Computed values

With r2SCAN+rVV10 with HSE06 band edges, we obtain for Cmc21 SrBi2Ta2O9(110)/R-3m SrCN2(11-20) a valence band step from the substrate to the film of -1.25 eV and a conduction band step from the substrate to the film of -1.92 eV.